Computed values

Within PET-OMat-S (machine-learned potential), a neutral Ag monovacancy (V_Ag) (10-fold site) in orthorhombic Ag6Sn2Zn (#71) (27-atom host supercell, chemical potentials taken from the elemental phases) is found to have an E_form of 0.6 eV.
monoclinic La3RuTe (#12) was studied in GGA-PBEsol, where its N(E) within ~0.2 eV of E_F equals 0.619 states/eV per atom, its Hill-averaged shear modulus G_H equals 23.25 GPa, its Young's modulus (Voigt–Reuss–Hill average) equals 60.50 GPa, its ν_H equals 0.301, its polycrystalline longitudinal sound velocity equals 3.300 km/s and its transverse acoustic velocity v_T in polycrystalline form equals 1.761 km/s.